Formula; Symmetry; Case; expt.; Method; Remark; Result
silver indium ditelluride (AgInTe2); #115; -; "AgInTe2 (I-42d): cohesive energy 2.68 eV per atom (mass spectrometry); AgInTe2 (chalcopyrite, I-42d): density 6.12 g/cm³ (X-ray)"; r2SCAN; -; "density 5.83 g/cm³; energy above competing phases 10 meV/atom; cohesive energy 2.82 eV/atom"
SrScZrAs3; #11; -; -; SCAN; -; formation energy -1.4 eV per atom
AgMoO(PO4); C2/c; -; -; r2SCAN+U; not an altermagnet; "spin polarisation of a current along its best direction 0.00 %; largest altermagnetic splitting 0.00 eV; mean altermagnetic splitting 0.000 eV"
InAlS3; #169; -; -; HSE06; -; theoretical least direct gap 3.53 eV
TiNiP(110) surface; #62; no spin; -; r2SCAN; -; work function 4.3 eV
Y3MnC4; #71; -; -; r2SCAN; -; theoretical band gap 0.0 eV
W2Ge; I4/mcm; -; -; r2SCAN; -; magnetic moment 0.0 μB per atom
Ni8Pt; #139; double counting: fixed, bands: pbesol, kelvin: 600; -; PBEsol+DMFT at 600 K with a fixed double counting, paramagnetic; -; "paramagnet's gap by DMFT 0.0 eV; mass enhancement by DMFT 1.97; electronic heat capacity coefficient γ by DMFT, per formula unit 147.2 mJ/(mol K²); paramagnet's largest lasting local moment along one axis by DMFT 0.32 μB; largest instantaneous local moment along one axis by DMFT 1.05 μB"